First-principles data

HSE06 gives a Ge DB backed by three Ge atoms near the Ge(001)/GeO2 interface (1.4 Å deep in Ge, measured from interface 2) (remark: one site in one model; one charge is only metastable; this method failed its lab check on Si and SiC) a vertical level above valence band of Ge (charge +1 to 0) of 0.19 eV, a relaxation energy after the vertical transition (charge +1 to 0) of 0.50 eV and a mass-weighted displacement ΔQ between the charge states (+1/0) of 9.0 amu^½ Å.